Computed values

| compound | space group | theory | result |
|---|---|---|---|
| MgZnGeSe3S | P1, #1 | PBEsol | mean bond length at the Se site for 3-fold coordination 2.475 Å |
| Hg2Te2SeS3 | Cm | HSE06+D3 | mean bond length at the Se site for 3-fold coordination 2.676 Å; mean bond length at the S site for 3-fold coordination 2.582 Å |
| SnPt2S2Se4 | C2/m, #12 | r2SCAN+D3(BJ) | mean bond length at the Se site for 3-fold coordination 2.537 Å |
| BeAl2Te3Se | P1, #1 | r2SCAN | mean bond length at the Se site for 3-fold coordination 2.381 Å |
| Sn4Se3S3 | P2/m, #10 | r2SCAN+rVV10 | mean bond length at the Se site for 3-fold coordination 2.771 Å; mean bond length at the S site for 3-fold coordination 2.696 Å |
| Ga2Al2Te5Se | Cm, #8 | r2SCAN+D3(BJ) | mean bond length at the Se site for 3-fold coordination 2.524 Å; mean bond length at the Te site for 3-fold coordination 2.718 Å |
| ZnGa2SeSTe2 | P1, #1 | r2SCAN | mean bond length at the Se site for 3-fold coordination 2.451 Å |
| Cs2Ag2HfSe2S2 | C2, #5 | HSE06 | mean bond length at the Se site for 3-fold coordination 2.657 Å; mean bond length at the S site for 3-fold coordination 2.541 Å |
| Hf2PtSe2S2Te2 | Cm | r2SCAN+D3(BJ) | mean bond length at the Se site for 3-fold coordination 2.606 Å; mean bond length at the S site for 3-fold coordination 2.501 Å |
| SnGe3SeS2Te | Pm, #6 | r2SCAN+rVV10 | mean bond length at the Se site for 3-fold coordination 2.572 Å; mean bond length at the S site for 3-fold coordination 2.494 Å |
| Ag4Se3S | Pm, #6 | r2SCAN | mean bond length at the Se site for 3-fold coordination 2.560 Å; mean bond length at the S site for 3-fold coordination 2.474 Å |
| AgInSnTe3Se | P1, #1 | HSE06 | mean bond length at the Se site for 3-fold coordination 2.636 Å |
| Zn2SnSe3S | Cm, #8 | HSE06 | mean bond length at the Se site for 3-fold coordination 2.499 Å; mean bond length at the S site for 3-fold coordination 2.383 Å |
| MgGa2SeSTe2 | P1, #1 | r2SCAN | mean bond length at the Se site for 3-fold coordination 2.499 Å |
| Bi2InTe3SeCl | Cm, #8 | PBEsol | mean bond length at the Se site for 3-fold coordination 2.817 Å; mean bond length at the Te site for 3-fold coordination 2.987 Å |
| Ag4SeS3 | Pm, #6 | r2SCAN | mean bond length at the Se site for 3-fold coordination 2.543 Å; mean bond length at the S site for 3-fold coordination 2.456 Å |
| Hg2Te2Se3S | Cm, #8 | HSE06+D3 | mean bond length at the Se site for 3-fold coordination 2.693 Å; mean bond length at the S site for 3-fold coordination 2.598 Å |
| SbScSe2Te | Cm | r2SCAN+D3(BJ) | mean bond length at the Se site for 3-fold coordination 2.719 Å |
| ScSb2Se4Br | C2/m | r2SCAN | mean bond length at the Se site for 3-fold coordination 2.704 Å |
| W4SeS3Te4 | Cm | r2SCAN+D3(BJ) | mean bond length at the Se site for 3-fold coordination 2.527 Å; mean bond length at the S site for 3-fold coordination 2.406 Å |
| In2Ga2STeSe2 | Pm, #6 | r2SCAN+D3(BJ) | mean bond length at the Se site for 3-fold coordination 2.560 Å; mean bond length at the Te site for 3-fold coordination 2.738 Å |
| Sn2Ge2Se3Te | Pm | r2SCAN+rVV10 | mean bond length at the Se site for 3-fold coordination 2.665 Å |
| HgIn2Te3Se | Cm, #8 | HSE06 | mean bond length at the Se site for 3-fold coordination 2.662 Å; mean bond length at the Te site for 3-fold coordination 2.818 Å |
| V4Se5S3 | Cm, #8 | r2SCAN+D3(BJ) | mean bond length at the Se site for 3-fold coordination 2.493 Å; mean bond length at the S site for 3-fold coordination 2.351 Å |